Calculated properties

r2SCAN+U run on Ba₂CuO₃ [Immm] finished: energy gain ΔE of the lowest spin order identified, collinear or noncollinear, vs. the candidate's own order = 0.0 meV per magnetic atom, energy gain of noncollinear order at fixed geometry = 0.0 meV per magnetic atom, energy gain of noncollinear order over the lowest collinear state = 0.0 meV per magnetic atom, E(lowest coplanar or collinear) − E(noncoplanar) = 0.0 meV per magnetic atom, magnetisation μ₀M with spins free to rotate = 0.00 T, net magnetic moment per magnetic atom with unconstrained spin directions = 0.00 Bohr magnetons
r2SCAN+U run on CaCu₃HfTc₃O₁₂ [R3̄] finished: energy gain ΔE of the lowest spin order identified, collinear or noncollinear, vs. the candidate's own order = 13.4 meV per magnetic atom, energy gain of noncollinear order at fixed geometry = 11.2 meV per magnetic atom, angle between the nearest non-collinear spins = 130 degrees, energy gain of noncollinear order over the lowest collinear state = 13.4 meV per magnetic atom, E(lowest coplanar or collinear) − E(noncoplanar) = 0.0 meV per magnetic atom, magnetisation μ₀M with spins free to rotate = 0.15 T
r2SCAN+rVV10 run on CsTl₂Fe₃O₆ [P321] finished: energy gain ΔE of the lowest spin order identified, collinear or noncollinear, vs. the candidate's own order = 0.0 meV per magnetic atom, energy gain of noncollinear order at fixed geometry = 0.0 meV per magnetic atom, energy gain of noncollinear order over the lowest collinear state = 0.0 meV per magnetic atom, E(lowest coplanar or collinear) − E(noncoplanar) = 0.0 meV per magnetic atom, energy of the FM state above the lowest magnetic order (collinear or noncollinear) = 468 meV per magnetic atom, magnetisation μ₀M with spins free to rotate = 0.00 T
r2SCAN+U run on Mo₂TcO₈ [C2/m] finished: energy gain ΔE of the lowest spin order identified, collinear or noncollinear, vs. the candidate's own order = 0.0 meV per magnetic atom, energy gain of noncollinear order at fixed geometry = 0.0 meV per magnetic atom, energy gain of noncollinear order over the lowest collinear state = 0.0 meV per magnetic atom, E(lowest coplanar or collinear) − E(noncoplanar) = 0.0 meV per magnetic atom, energy of the FM state above the lowest magnetic order (collinear or noncollinear) = 96 meV per magnetic atom, magnetisation μ₀M with spins free to rotate = 0.00 T
r2SCAN+U run on WO₂ [Pmna] finished: energy gain ΔE of the lowest spin order identified, collinear or noncollinear, vs. the candidate's own order = 0.0 meV per magnetic atom, energy gain of noncollinear order at fixed geometry = 0.0 meV per magnetic atom, energy gain of noncollinear order over the lowest collinear state = 0.0 meV per magnetic atom, E(lowest coplanar or collinear) − E(noncoplanar) = 0.0 meV per magnetic atom, energy of the FM state above the lowest magnetic order (collinear or noncollinear) = 18 meV per magnetic atom, magnetisation μ₀M with spins free to rotate = 0.00 T
r2SCAN meta-GGA run on Sr8ScAl3Ru4O24 [Pm-3m] finished: energy gain ΔE of the lowest spin order identified, collinear or noncollinear, vs. the candidate's own order = 9.3 meV per magnetic atom, energy gain of noncollinear order at fixed geometry = 5.3 meV per magnetic atom, angle between the nearest non-collinear spins = 111 degrees, energy gain of noncollinear order over the lowest collinear state = 5.3 meV per magnetic atom, E(lowest coplanar or collinear) − E(noncoplanar) = 1.5 meV per magnetic atom, energy of the FM state above the lowest magnetic order (collinear or noncollinear) = 91 meV per magnetic atom
r2SCAN+U run on Mo₂ReO₈ [C2/m] finished: energy gain ΔE of the lowest spin order identified, collinear or noncollinear, vs. the candidate's own order = 0.0 meV per magnetic atom, energy gain of noncollinear order at fixed geometry = 0.0 meV per magnetic atom, energy gain of noncollinear order over the lowest collinear state = 0.0 meV per magnetic atom, E(lowest coplanar or collinear) − E(noncoplanar) = 0.0 meV per magnetic atom, magnetisation μ₀M with spins free to rotate = 0.00 T, net magnetic moment per magnetic atom with unconstrained spin directions = 0.00 Bohr magnetons
r2SCAN+U run on TiV₂O₄ [Ama2] finished: energy gain ΔE of the lowest spin order identified, collinear or noncollinear, vs. the candidate's own order = 0.0 meV per magnetic atom, energy gain of noncollinear order at fixed geometry = 2.5 meV per magnetic atom, energy gain of noncollinear order over the lowest collinear state = 0.0 meV per magnetic atom, E(lowest coplanar or collinear) − E(noncoplanar) = 0.0 meV per magnetic atom, energy of the FM state above the lowest magnetic order (collinear or noncollinear) = 206 meV per magnetic atom, magnetisation μ₀M with spins free to rotate = 0.00 T
r2SCAN meta-GGA run on CoIn₂AlO₆ [Amm2] finished: energy gain ΔE of the lowest spin order identified, collinear or noncollinear, vs. the candidate's own order = 0.0 meV per magnetic atom, energy gain of noncollinear order at fixed geometry = 0.0 meV per magnetic atom, energy gain of noncollinear order over the lowest collinear state = 0.0 meV per magnetic atom, E(lowest coplanar or collinear) − E(noncoplanar) = 0.0 meV per magnetic atom, magnetisation μ₀M with spins free to rotate = 0.00 T, net magnetic moment per magnetic atom with unconstrained spin directions = 0.00 Bohr magnetons
r2SCAN meta-GGA run on In₂IrO₆ [P4₂/mnm] finished: energy gain ΔE of the lowest spin order identified, collinear or noncollinear, vs. the candidate's own order = 0.0 meV per magnetic atom, energy gain of noncollinear order at fixed geometry = 0.0 meV per magnetic atom, energy gain of noncollinear order over the lowest collinear state = 0.0 meV per magnetic atom, E(lowest coplanar or collinear) − E(noncoplanar) = 0.0 meV per magnetic atom, energy of the FM state above the lowest magnetic order (collinear or noncollinear) = 18 meV per magnetic atom, magnetisation μ₀M with spins free to rotate = 0.00 T
r2SCAN+U run on CuMg₂O₃ [Immm] finished: energy gain ΔE of the lowest spin order identified, collinear or noncollinear, vs. the candidate's own order = 0.0 meV per magnetic atom, energy gain of noncollinear order at fixed geometry = 0.0 meV per magnetic atom, energy gain of noncollinear order over the lowest collinear state = 0.0 meV per magnetic atom, E(lowest coplanar or collinear) − E(noncoplanar) = 0.0 meV per magnetic atom, energy of the FM state above the lowest magnetic order (collinear or noncollinear) = 113 meV per magnetic atom, magnetisation μ₀M with spins free to rotate = 0.00 T
r2SCAN+U run on RhMo3O12 [P1] finished: energy gain ΔE of the lowest spin order identified, collinear or noncollinear, vs. the candidate's own order = 3.4 meV per magnetic atom, energy gain of noncollinear order at fixed geometry = 0.0 meV per magnetic atom, energy gain of noncollinear order over the lowest collinear state = 0.0 meV per magnetic atom, E(lowest coplanar or collinear) − E(noncoplanar) = 0.0 meV per magnetic atom, energy of the FM state above the lowest magnetic order (collinear or noncollinear) = 5 meV per magnetic atom, magnetisation μ₀M with spins free to rotate = 0.00 T
r2SCAN meta-GGA run on Ca₂Fe₃O₇ [P2₁] finished: energy gain ΔE of the lowest spin order identified, collinear or noncollinear, vs. the candidate's own order = 28.2 meV per magnetic atom, energy gain of noncollinear order at fixed geometry = 0.0 meV per magnetic atom, energy gain of noncollinear order over the lowest collinear state = 0.0 meV per magnetic atom, E(lowest coplanar or collinear) − E(noncoplanar) = 0.0 meV per magnetic atom, energy of the FM state above the lowest magnetic order (collinear or noncollinear) = 209 meV per magnetic atom, magnetisation μ₀M with spins free to rotate = 0.00 T
r2SCAN+U run on Fe₃O₄ [Imma] finished: energy gain ΔE of the lowest spin order identified, collinear or noncollinear, vs. the candidate's own order = 2.0 meV per magnetic atom, energy gain of noncollinear order at fixed geometry = 1.6 meV per magnetic atom, energy gain of noncollinear order over the lowest collinear state = 2.0 meV per magnetic atom, energy of the FM state above the lowest magnetic order (collinear or noncollinear) = 180 meV per magnetic atom
r2SCAN meta-GGA run on MgNiFeRuO₆ [R3] finished: energy gain ΔE of the lowest spin order identified, collinear or noncollinear, vs. the candidate's own order = 0.0 meV per magnetic atom, energy gain of noncollinear order at fixed geometry = 0.0 meV per magnetic atom, energy gain of noncollinear order over the lowest collinear state = 0.0 meV per magnetic atom, E(lowest coplanar or collinear) − E(noncoplanar) = 0.0 meV per magnetic atom, energy of the FM state above the lowest magnetic order (collinear or noncollinear) = 182 meV per magnetic atom, magnetisation μ₀M with spins free to rotate = 0.00 T
r2SCAN+U run on NaY₃FeOs₃O₁₄ [R3̄m] finished: energy gain ΔE of the lowest spin order identified, collinear or noncollinear, vs. the candidate's own order = 0.0 meV per magnetic atom, energy gain of noncollinear order at fixed geometry = 1.3 meV per magnetic atom, energy gain of noncollinear order over the lowest collinear state = 0.0 meV per magnetic atom, E(lowest coplanar or collinear) − E(noncoplanar) = 0.0 meV per magnetic atom, energy of the FM state above the lowest magnetic order (collinear or noncollinear) = 191 meV per magnetic atom, magnetisation μ₀M with spins free to rotate = 0.00 T
r2SCAN meta-GGA run on Ca3IrO6 [R-3] finished: energy gain ΔE of the lowest spin order identified, collinear or noncollinear, vs. the candidate's own order = 0.0 meV per magnetic atom, energy gain of noncollinear order at fixed geometry = 0.0 meV per magnetic atom, energy gain of noncollinear order over the lowest collinear state = 0.0 meV per magnetic atom, E(lowest coplanar or collinear) − E(noncoplanar) = 0.0 meV per magnetic atom, energy of the FM state above the lowest magnetic order (collinear or noncollinear) = 23 meV per magnetic atom, magnetisation μ₀M with spins free to rotate = 0.00 T
r2SCAN+U run on AgFe₂OF₅ [Pmma] finished: energy gain ΔE of the lowest spin order identified, collinear or noncollinear, vs. the candidate's own order = 0.0 meV per magnetic atom, energy gain of noncollinear order at fixed geometry = 0.0 meV per magnetic atom, energy gain of noncollinear order over the lowest collinear state = 0.0 meV per magnetic atom, E(lowest coplanar or collinear) − E(noncoplanar) = 0.0 meV per magnetic atom, energy of the FM state above the lowest magnetic order (collinear or noncollinear) = 183 meV per magnetic atom, magnetisation μ₀M with spins free to rotate = 0.00 T
r2SCAN+U run on Th₂Mo₂O₇ [Fd3̄m] finished: energy gain ΔE of the lowest spin order identified, collinear or noncollinear, vs. the candidate's own order = 0.0 meV per magnetic atom, energy gain of noncollinear order at fixed geometry = 0.0 meV per magnetic atom, energy gain of noncollinear order over the lowest collinear state = 0.0 meV per magnetic atom, E(lowest coplanar or collinear) − E(noncoplanar) = 0.0 meV per magnetic atom, energy of the FM state above the lowest magnetic order (collinear or noncollinear) = 19 meV per magnetic atom, magnetisation μ₀M with spins free to rotate = 0.00 T
r2SCAN meta-GGA run on NaCuCoSe₂ [P3m1] finished: energy gain ΔE of the lowest spin order identified, collinear or noncollinear, vs. the candidate's own order = 0.0 meV per magnetic atom, energy gain of noncollinear order at fixed geometry = 0.0 meV per magnetic atom, energy gain of noncollinear order over the lowest collinear state = 0.0 meV per magnetic atom, E(lowest coplanar or collinear) − E(noncoplanar) = 0.0 meV per magnetic atom, energy of the FM state above the lowest magnetic order (collinear or noncollinear) = 70 meV per magnetic atom, magnetisation μ₀M with spins free to rotate = 0.00 T
r2SCAN+U run on CdMn₃O₄ [P4̄3m] finished: energy gain ΔE of the lowest spin order identified, collinear or noncollinear, vs. the candidate's own order = 10.7 meV per magnetic atom, energy gain of noncollinear order at fixed geometry = 12.2 meV per magnetic atom, angle between the nearest non-collinear spins = 127 degrees, energy gain of noncollinear order over the lowest collinear state = 9.3 meV per magnetic atom, E(lowest coplanar or collinear) − E(noncoplanar) = 0.0 meV per magnetic atom, energy of the FM state above the lowest magnetic order (collinear or noncollinear) = 111 meV per magnetic atom
r2SCAN meta-GGA run on K₃OsNb₂O₉ [P3̄m1] finished: energy gain ΔE of the lowest spin order identified, collinear or noncollinear, vs. the candidate's own order = 23.4 meV per magnetic atom, energy gain of noncollinear order at fixed geometry = 13.5 meV per magnetic atom, angle between the nearest non-collinear spins = 120 degrees, energy gain of noncollinear order over the lowest collinear state = 12.8 meV per magnetic atom, E(lowest coplanar or collinear) − E(noncoplanar) = 0.0 meV per magnetic atom, energy of the FM state above the lowest magnetic order (collinear or noncollinear) = 205 meV per magnetic atom
r2SCAN meta-GGA run on Ca₄Ru₃SbO₁₄ [R3̄m] finished: energy gain ΔE of the lowest spin order identified, collinear or noncollinear, vs. the candidate's own order = 0.0 meV per magnetic atom, energy gain of noncollinear order at fixed geometry = 13.6 meV per magnetic atom, energy gain of noncollinear order over the lowest collinear state = 0.0 meV per magnetic atom, E(lowest coplanar or collinear) − E(noncoplanar) = 0.0 meV per magnetic atom, energy of the FM state above the lowest magnetic order (collinear or noncollinear) = 72 meV per magnetic atom, magnetisation μ₀M with spins free to rotate = 0.00 T
r2SCAN+U run on AgMnF6 [P-1] finished: energy gain ΔE of the lowest spin order identified, collinear or noncollinear, vs. the candidate's own order = 0.0 meV per magnetic atom, energy gain of noncollinear order at fixed geometry = 0.0 meV per magnetic atom, energy gain of noncollinear order over the lowest collinear state = 0.0 meV per magnetic atom, E(lowest coplanar or collinear) − E(noncoplanar) = 0.0 meV per magnetic atom, energy of the FM state above the lowest magnetic order (collinear or noncollinear) = 18 meV per magnetic atom, magnetisation μ₀M with spins free to rotate = 0.23 T